First-principles data

Compound; Functional; Minimum La-Cl distance from the central atom to a ligand [Å]; Largest La-Cl separation between central La and a ligand Cl [Å]; r(La-O) between the central atom and the ligand [Å]; q_IAO of the central La [e]; Bader charge of the central La atom [e]
gaseous LaCl3(OH2); PBE0-D3(BJ); 2.590; 2.610; 2.537; 1.17; 2.13